Compound; Space group; System; Functional; Remark; Result
Nb₂Ni₂GeSi; P4mm; Mo substitutional on Nb (MoNb) (next to 4 Ge, 4 Nb, 4 Ni and 1 Si), 1 in 8; optB88-vdW; -; density of electronic states g(E) within roughly 0.4 eV on either side of the Fermi level 0.699 states/eV per atom
BaAgF₆; C2/m; -; DFT (PBEsol); -; density of electronic states g(E) within roughly 0.4 eV on either side of the Fermi level 0.458 states/eV per atom
Mg₅Pt₂₀Zn₁₃Sn₂; C2/m; middle pair; HSE12; -; density of electronic states g(E) within roughly 0.4 eV on either side of the Fermi level 0.171 states/eV per atom
PtAg₄Cu₃; Pmmm; -; r²SCAN+SOC; -; density of electronic states g(E) within roughly 0.4 eV on either side of the Fermi level 0.273 states/eV per atom
Th₇Te₁₂; P6̄; neutral Te vacancy defect (VTe) (site 3 of 4), 38-atom cell; HISS; -; density of electronic states g(E) within roughly 0.4 eV on either side of the Fermi level 0.249 states/eV per atom
CrNi6Sb; P4/mmm; -; r2SCAN meta-GGA; -; "density of electronic states g(E) within roughly 0.4 eV on either side of the Fermi level 0.988 states/eV per atom; spin polarisation in the vicinity of the Fermi level 29.22 %; maximum atom-resolved spin moment 2.596 μ_B"
Ba₃Pb₅; Cmcm; -; DFT-LDA; -; density of electronic states g(E) within roughly 0.4 eV on either side of the Fermi level 0.498 states/eV per atom
Sc8ZrN6; R-3; O substituting for N, 5.56% O; DFT (PBEsol); doubtful: the average over energy may be far from the value at the Fermi level itself, and can even change the other way; density of electronic states g(E) within roughly 0.4 eV on either side of the Fermi level 0.371 states/eV per atom
Zr₂Ti₂TeSe₄S₃; Pm; -; r²SCAN+rVV10; -; density of electronic states g(E) within roughly 0.4 eV on either side of the Fermi level 0.241 states/eV per atom
tetragonal Sr₂CoMoO₆; -; -; DFT (PBEsol); -; "density of electronic states g(E) within roughly 0.4 eV on either side of the Fermi level 0.345 states/eV per atom; maximum atom-resolved spin moment 2.590 μ_B"
Ta14AuS2; R-3; -; OFR2; -; density of electronic states g(E) within roughly 0.4 eV on either side of the Fermi level 0.673 states/eV per atom
V₆Nb; R3̄; -; r²SCAN+SOC; -; density of electronic states g(E) within roughly 0.4 eV on either side of the Fermi level 1.490 states/eV per atom
Zr₂Cu₂Si₂AsP; P4mm; neutral native Cu interstitial (Cuᵢ), 32-atom cell; HISS; -; density of electronic states g(E) within roughly 0.4 eV on either side of the Fermi level 0.164 states/eV per atom
CdSe; Fm-3m; Mn substituting for Cd, 1 in 16; OFR2; -; "density of electronic states g(E) within roughly 0.4 eV on either side of the Fermi level 0.169 states/eV per atom; spin polarisation in the vicinity of the Fermi level 42.99 %; net μ_spin per cell 4.804 μ_B; maximum atom-resolved spin moment 4.222 μ_B"
Hf₂TiSe₄Te₂; -; neutral Hf vacancy defect (VHf) (next to 3 Se and 3 Te) in a sheet, 27-atom cell; r2SCAN meta-GGA; -; density of electronic states g(E) within roughly 0.4 eV on either side of the Fermi level 0.190 states/eV per atom
Ba₅V₅O₁₄; P3̄m1; -; MS-B86bl; -; "density of electronic states g(E) within roughly 0.4 eV on either side of the Fermi level 0.257 states/eV per atom; spin polarisation in the vicinity of the Fermi level 96.49 %; maximum atom-resolved spin moment 2.030 μ_B"